Computed values

Ba2Ti2SiO8 (Pc)
functional: PBE0
calculated minimum direct band gap: 6.37 eV
density: 4.27 g/cm³

potassium tetrabromoaluminate (P212121)
functional: HSE06
calculated minimum direct band gap: 5.58 eV

AlLiCs2F6 (Fm-3m)
functional: HSE06
calculated minimum direct band gap: 9.40 eV

CsSbAsF7 (P-1)
functional: r2SCAN
calculated minimum direct band gap: 4.42 eV